{"compound": "Pb5CdS6", "space_group": "P-3m1", "method": "PET-MAD-S 1.6 (machine-learned potential)", "compression modulus [GPa]": 59}
{"compound": "CrPd2Au", "space_group": "P4/mmm", "method": "r²SCAN", "compression modulus [GPa]": 156}
{"compound": "RhZnSb", "space_group": "F-43m", "method": "GGA-PBEsol", "compression modulus [GPa]": 124}
{"compound": "Sc4PdAg3", "space_group": "P4/mmm", "method": "GGA-PBEsol", "compression modulus [GPa]": 99}
{"compound": "Mg4IrRh3", "space_group": "R-3m", "method": "GGA-PBEsol", "compression modulus [GPa]": 135}
{"compound": "TaW2Mo", "space_group": "F-43m", "method": "GGA-PBEsol", "compression modulus [GPa]": 285}
{"compound": "Pd5Zn", "space_group": "P-62m", "method": "PET-MAD-S 1.6 (machine-learned potential)", "compression modulus [GPa]": 164}
{"compound": "Ba2SeH2", "space_group": "P-3m1", "method": "PET-OMat-S (machine-learned potential)", "compression modulus [GPa]": 31}
{"compound": "CuMn2S4", "space_group": "Fd-3m", "method": "PET-OMat-S (machine-learned potential)", "compression modulus [GPa]": 103}
{"compound": "Ga4Al3P3Sb4", "space_group": "R3m", "method": "MACE-MPA-0 (machine-learned potential)", "compression modulus [GPa]": 59}
{"compound": "Y3Zn2Si4", "space_group": "C2/m", "method": "PET-OMat-S (machine-learned potential)", "compression modulus [GPa]": 91}
{"compound": "NbSn2S6", "space_group": "R-3", "method": "rVV10", "compression modulus [GPa]": 37}
{"compound": "SrPdP", "space_group": "I41md", "method": "GGA-PBEsol", "compression modulus [GPa]": 86}
{"compound": "Zr5C4N", "space_group": "Immm", "method": "PET-OMat-S (machine-learned potential)", "compression modulus [GPa]": 218}
{"compound": "Zr6RuIn2", "space_group": "P-62m", "method": "GGA-PBEsol", "compression modulus [GPa]": 110}
{"compound": "Sc4Rh2CoPd", "space_group": "R-3m", "method": "PET-OMat-S (machine-learned potential)", "compression modulus [GPa]": 121}